DFT results

Calculations on Hf2Mo3Pt (space group No. 166) (keeping the Hf2Ta3Pt lattice) with DFT (PBEsol) yield a DOS within ~0.2 eV of EF of 1.088 states/eV per atom.
With HSE06 hybrid DFT, we obtain for InAl4N2As3 (space group I-4m2) (on the lattice of GaAl4N2As3) a DOS within ~0.2 eV of EF of 0.072 states/eV per atom.
With HSEsol+SOC, we obtain for Pt7In (space group No. 225) (remark: doubtful) a DOS within ~0.2 eV of EF of 0.693 states/eV per atom.
Calculations on TaNbAsN (space group No. 7) with r2SCAN meta-GGA yield a DOS within ~0.2 eV of EF of 0.188 states/eV per atom.
Calculations on MgCoGe (space group No. 129) (under biaxial strain of +1.5% in the (001) plane) with rev-vdW-DF2 yield a DOS within ~0.2 eV of EF of 0.732 states/eV per atom, a strain energy Es of 3.470 meV atom⁻¹ and a direction-averaged in-plane stress σip (positive for tension) of 2.225 GPa.
With HSE06 hybrid DFT, we obtain for Fe2Co (space group No. 139) (under 12 GPa pressure) a DOS within ~0.2 eV of EF of 0.245 states/eV per atom, a spin polarisation near the Fermi level of -8.96 % and a largest local spin magnetic moment μ_spin of 3.110 Bohr magnetons.
With DFT (PBEsol), we obtain for Ta2CoAl3 (space group R-3m) (+0.5% uniaxial strain along [11-20]) a DOS within ~0.2 eV of EF of 0.786 states/eV per atom, a strain energy Es of 0.321 meV atom⁻¹ and a uniaxial stress (+ tensile, − compressive) of 1.389 GPa.
Calculations on HfIrRhNi (space group No. 47) with HSE06 hybrid DFT yield a DOS within ~0.2 eV of EF of 0.583 states/eV per atom and a mean magnitude of the group velocity on the Fermi surface of 4.612 10⁵ m/s.
With HSE06 hybrid DFT, we obtain for PbGe (space group No. 8) (under 3 GPa pressure) a DOS within ~0.2 eV of EF of 0.147 states/eV per atom.
Calculations on Hf2Al (space group No. 189) with DFT (PBEsol) yield a DOS within ~0.2 eV of EF of 0.661 states/eV per atom, a VRH shear modulus G of 69.86 GPa, a Young's modulus E in the Hill approximation of 173.7 GPa, an elastic constant C11 of 186.6 GPa, an elastic constant C12 of 57.13 GPa and an elastic constant C13 of 82.19 GPa.
Calculations on In5NAs4 (space group No. 44) with DFT-LDA yield a DOS within ~0.2 eV of EF of 0.035 states/eV per atom.
With rVV10, we obtain for NiPSe (space group No. 156) a DOS within ~0.2 eV of EF of 0.434 states/eV per atom and a mean magnitude of the group velocity on the Fermi surface of 5.934 10⁵ m/s.
With optPBE-vdW, we obtain for ScZr2Al (space group I-4m2) a DOS within ~0.2 eV of EF of 0.797 states/eV per atom, a mean magnitude of the group velocity on the Fermi surface of 2.416 10⁵ m/s, a Drude plasma energy ħω_p averaged over directions of 2.505 eV, an ab-plane unscreened plasma frequency of 2.471 eV, a c-axis Drude plasma frequency of 2.572 eV and a mean ρ0 × λ over crystal directions of 23.19 10⁻¹⁶ Ω m².
Calculations on MnB (manganese monoboride) (space group No. 63) with vdW-DF-cx yield a DOS within ~0.2 eV of EF of 0.597 states/eV per atom, a mean magnitude of the group velocity on the Fermi surface of 2.710 10⁵ m/s, a spin polarisation near the Fermi level of 14.65 % and a largest local spin magnetic moment μ_spin of 1.745 Bohr magnetons.
With DFT (PBEsol), we obtain for Ti3VC3N (space group No. 38) a DOS within ~0.2 eV of EF of 0.358 states/eV per atom, a VRH shear modulus G of 212.9 GPa, a Young's modulus E in the Hill approximation of 512.9 GPa, a Hill-averaged Poisson ratio of 0.205, an isotropic aggregate VP of 10.32 km s⁻¹ and a transverse wave speed cT in a polycrystalline solid of 6.289 km s⁻¹.
With optB86b-vdW, we obtain for Sc4As3Se (space group No. 65) (keeping the Sc4As3S lattice) a DOS within ~0.2 eV of EF of 0.245 states/eV per atom.